First-principles data

Task: estimate the SevenNet-0 (machine-learned potential) result for La1 O6 Ru1 Sr2 (space group No. 2) (remark: doubtful).
Answer: formation energy per atom -2.40 eV/atom

Q: What does r2SCAN meta-GGA give for Ga5Al3P5As3 (space group Pm)?
A: The formation energy per atom is -0.36 eV/atom.

Q: What does r2SCAN-L give for Ta2NbReSe8 (space group Pmm2) (remark: doubtful: it includes the strain energy of another functional's geometry)?
A: The formation energy per atom is -0.80 eV/atom.

Q: What does DFT-LDA give for Cu2 Li1 P2 Yb1 (space group No. 164) (remark: doubtful: differences from other cells or methods may come from unequal k-meshes, smearings or other settings)?
A: The formation energy per atom is -0.87 eV/atom.